Calculated properties

vdW-DF2 run on GaTiZn, (11-20)-oriented slab, about 8 Å thick, with Pb for the outermost Ga finished: density of states within about 0.2 eV of the Fermi energy = 0.626 states/eV per atom
PBEsol run on (11-20) CaS2Y surface in P6_3/mmc, hexagonal, 9.7 Å film finished: density of states within about 0.2 eV of the Fermi energy = 0.530 states/eV per atom
r2SCAN+SOC run on (010) Ca3CuPd surface in P2_1/m, monoclinic, 6.3 Å film finished: density of states within about 0.2 eV of the Fermi energy = 0.605 states/eV per atom
PBEsol run on (100) GaLa5Se4 surface in I4/m, tetragonal, 4.8 Å film finished: density of states within about 0.2 eV of the Fermi energy = 0.819 states/eV per atom
MS-PBEl run on (110) Heusler Au2GdIn surface, 4.9 Å film finished: density of states within about 0.2 eV of the Fermi energy = 0.576 states/eV per atom, maximum spin magnetic moment on a single atom = 6.890 μ_B
BEEF-vdW run on iron (Fe) in R-3m, rhombohedral finished: density of states within about 0.2 eV of the Fermi energy = 1.439 states/eV per atom, mean Fermi velocity ⟨vF⟩ = 2.883 10⁵ m/s
r2SCAN run on (11-20) Al2HfSc4 surface in R-3m, rhombohedral, 9.6 Å film finished: density of states within about 0.2 eV of the Fermi energy = 1.067 states/eV per atom
HSE06 run on (10-10) AgAu2SrZn2 surface in P-3m1, trigonal, 15.4 Å film finished: density of states within about 0.2 eV of the Fermi energy = 0.324 states/eV per atom
PBEsol run on (0001) TiZn6 surface in R-3m, rhombohedral, 6.9 Å film finished: density of states within about 0.2 eV of the Fermi energy = 0.596 states/eV per atom
PBEsol run on (110) PdPt4Ti5 surface in P4/mmm, tetragonal, 7.9 Å film finished: density of states within about 0.2 eV of the Fermi energy = 1.196 states/eV per atom
PBEsol+SOC run on Cl2O2Os in I4/mmm, tetragonal finished: density of states within about 0.2 eV of the Fermi energy = 0.807 states/eV per atom, maximum spin magnetic moment on a single atom = 0.024 μ_B
BEEF-vdW run on Nb2WS4Se2 in Cm finished: density of states within about 0.2 eV of the Fermi energy = 0.687 states/eV per atom
SOGGA run on (100) Ni2Sc2Si surface in Immm, orthorhombic, 7.8 Å film finished: density of states within about 0.2 eV of the Fermi energy = 0.808 states/eV per atom
vdW-DF-cx run on Pt5Pd4 in Immm, (010) surface, 16.5 Å film finished: density of states within about 0.2 eV of the Fermi energy = 2.065 states/eV per atom
mTASK run on (110) AgCuInY surface in F-43m, cubic, 7.1 Å film finished: density of states within about 0.2 eV of the Fermi energy = 0.567 states/eV per atom
PBEsol run on (110) AlRh2Ta surface in P4/mmm, tetragonal, 8.1 Å film finished: density of states within about 0.2 eV of the Fermi energy = 0.760 states/eV per atom
mBEEF run on (100) NiRh surface in I4_1/amd, tetragonal, 5.4 Å film finished: density of states within about 0.2 eV of the Fermi energy = 1.081 states/eV per atom, spin polarization P close to the Fermi level = -29.46 %, maximum spin magnetic moment on a single atom = 1.043 μ_B
PBEsol run on WMoPt4, (110) film, about 8 Å thick finished: density of states within about 0.2 eV of the Fermi energy = 0.893 states/eV per atom
r2SCAN run on (110) Ag3Al5 surface in P4/mmm, tetragonal, 6.1 Å film (remark: doubtful) finished: density of states within about 0.2 eV of the Fermi energy = 0.323 states/eV per atom
PBEsol run on CoPdNi2 in I-4m2 finished: density of states within about 0.2 eV of the Fermi energy = 1.240 states/eV per atom, mean Fermi velocity ⟨vF⟩ = 2.695 10⁵ m/s, spin polarization P close to the Fermi level = -74.14 %, G_Hill = 99.48 GPa, modulus of elasticity (Hill average) = 259.4 GPa, elastic modulus C11 = 298.8 GPa
r2SCAN run on Co2V2Zn in P4/mbm, tetragonal finished: density of states within about 0.2 eV of the Fermi energy = 0.676 states/eV per atom, G_Hill = 70.54 GPa, modulus of elasticity (Hill average) = 189.9 GPa, elastic modulus C11 = 269.5 GPa, elastic modulus C12 = 167.6 GPa, elastic modulus C13 = 168.3 GPa
r2SCAN run on BaPdIn in P213, (001) surface, 10.7 Å film finished: density of states within about 0.2 eV of the Fermi energy = 0.607 states/eV per atom
r2SCAN run on (10-10) Au3CuPd2Sn6 surface in P-3m1, trigonal, 3.6 Å film finished: density of states within about 0.2 eV of the Fermi energy = 0.594 states/eV per atom
r2SCAN+SOC run on (11-20) N4TaW3 surface in P-6m2, hexagonal, 7.2 Å film finished: density of states within about 0.2 eV of the Fermi energy = 0.399 states/eV per atom